First-principles data

CH3C-covered Ru(10-15), 1.35 nm² of surface per periodic cell | rev-vdW-DF2 | φ (coverage 0.7 nm⁻²) 4.70 eV | mean Bader partial charge summed over each adsorbate, at 0.7 adsorbates per square nanometer -0.53 e | φ (coverage 3.0 nm⁻²) 4.22 eV | mean Bader partial charge summed over each adsorbate, at 3.0 adsorbates per square nanometer -0.53 e | φ (coverage 4.4 nm⁻²) 3.98 eV | mean Bader partial charge summed over each adsorbate, at 4.4 adsorbates per square nanometer -0.50 e
bare Cu(111) slab, full inhibitor layer of 1,3-diisopropylimidazol-2-ylidene (bound by IiPr → IiPr*), grafting density 1.3 molecules/nm², 1.48 nm² simulation cell | r²SCAN+rVV10 | work function φ 2.71 eV
Al(111) slab, initially bare, with H surface coverage of 3.6 atoms per square nanometre, simulation cell with a 0.83 nm² cross-section parallel to the surface | RPBE//r²SCAN+rVV10 (remark: r2SCAN+rVV10 missed its lab check on level shifts) | E_vac − E_F 4.20 eV | change in surface work function compared with the surface before modification 0.18 eV
pseudomorphic Fe on Pd(111), 2 monolayers | r²SCAN+rVV10 (remark: the slab's magnetism may be an artefact) | E_vac − E_F 4.37 eV | shortest distance between the first layer and substrate Pd atoms 2.58 Å | Bader charge per atom in the first layer 0.31 e | surface-layer spin moment per atom, magnitude, from Hirshfeld analysis 3.08 μ_B | d-band center (ε_d) of the topmost layer relative to E_F -1.36 eV
an adlayer of OH on Mo(110), 1.12 nm² cell | rev-vdW-DF2 (remark: at best metastable in rev-vdW-DF2) | φ (coverage 15.2 nm⁻²) 3.17 eV | mean Bader partial charge summed over each adsorbate, at 15.2 adsorbates per square nanometer -0.59 e
platinum (Fm-3m), free-standing [100] NW (diameter 1.48 nm), 45 atoms in one repeat length | RPBE on rescaled PBEsol geometries (remark: this method missed its lab check on elements' work functions) | electron work function 5.12 eV
an adlayer of CH3O on N/Ti-terminated TiN(100), 1.07 nm² cell | rev-vdW-DF2 (remark: the surface itself rearranges; a forced packing, past saturation) | φ (coverage 12.1 nm⁻²) 3.13 eV | mean Bader partial charge summed over each adsorbate, at 12.1 adsorbates per square nanometer -0.52 e
Pt adatom on free-standing graphene with a divacancy having 4 edge C atoms substituted by N, adsorption configuration, supercell of 70 atoms excluding the adatom | r²SCAN+rVV10 | work function Φ from the vacuum level on the atom's side 4.21 eV